Computed values

Formula, Symmetry, Theory, Result
Ag2Al2Se3Te, C2, HSE, calculated E_gap 2.17 eV
Ge7Si3, R3m, HSEsol, volume per atom 21.5 Å³ per atom
Hf3TiC2N2, P4mm, GGA-PBEsol, incompressibility 263 GPa
CsTbS2, P63/mmc, SevenNet-l3i5 (machine-learned potential), ΔHf -1.84 eV atom⁻¹